Computed values

Crystal & Case & Functional & Theoretical E$_{LUMO}$ − E$_{HOMO}$ [eV] \\
\hline
kesterite-type Cu$_2$ZnGeSe$_4$ & neutral Cu-on-Ge antisite ($\mathrm{Cu_{Ge}}$), 32-atom cell & LDA & 0.000 \\